## slab model of the tetragonal HfO2 (100) surface (P42/nmc, free-standing, 8 cation layers), Miller indices referred to a 3.6 × 3.6 × 5.2 Å cell, NH substituted for O, 1 per 37 Å² surface cell on each side
r2SCAN+rVV10 results
remark: not checked against measurements; the film left that phase as it relaxed, and what it became depends on the search
average bond length in cation layer 1 from the surface (averaged over both surfaces): 2.110 angstrom
average bond length in cation layer 2 from the surface (averaged over both surfaces): 2.133 angstrom
average bond length in cation layer 3 from the surface (averaged over both surfaces): 2.108 angstrom
average bond length in cation layer 4 from the surface (averaged over both surfaces): 2.116 angstrom

## free-standing (211) slab of antipolar orthorhombic (Pbca) ZrO2 with 5 cation layers, hkl relative to a 10.1 Å × 5.3 Å × 5.1 Å cell, unpassivated
r2SCAN+rVV10 results
remark: not checked against measurements
average bond length in cation layer 1 from the surface (averaged over both surfaces): 2.126 angstrom
average bond length in cation layer 2 from the surface (averaged over both surfaces): 2.149 angstrom
average bond length in cation layer 3 from the surface (averaged over both surfaces): 2.150 angstrom

## freestanding (011)-oriented monoclinic Hf0.5Zr0.5O2 (P21/c) thin film with a thickness of 8 cation layers, 4 H2O adsorbed on each side of the slab per 38 Å² cell, alternating Hf and Zr cation planes
r2SCAN+rVV10 results
remark: not checked against measurements; some molecules are loosely bound and turn easily; sensitive to the arrangement of H
mean metal–ligand bond distance ⟨d⟩ in metal layer 1 numbered from the termination with the higher vacuum level: 2.135 angstrom
mean metal–ligand bond distance ⟨d⟩ in metal layer 2 numbered from the termination with the higher vacuum level: 2.131 angstrom
mean metal–ligand bond distance ⟨d⟩ in metal layer 3 numbered from the termination with the higher vacuum level: 2.134 angstrom
mean metal–ligand bond distance ⟨d⟩ in metal layer 4 numbered from the termination with the higher vacuum level: 2.131 angstrom
mean metal–ligand bond distance ⟨d⟩ in metal layer 5 numbered from the termination with the higher vacuum level: 2.131 angstrom
mean metal–ligand bond distance ⟨d⟩ in metal layer 6 numbered from the termination with the higher vacuum level: 2.134 angstrom